Calculated properties

Calculations on the Al_Si–Al_Si center in diamond cubic silicon (Fd3̄m) (lowest-energy configuration for each charge state) with DFT-HSE06 (remark: the pair may not be bound; a charge isn't stable at this strain) yield a charge transition level ε(-1/-2) relative to the VBM at -2% biaxial strain in the (001) plane, most favorable defect orientation of 0.966 eV and a charge transition level ε(-1/-2) relative to the VBM at +2% biaxial strain in the (001) plane, most favorable defect orientation of 0.896 eV.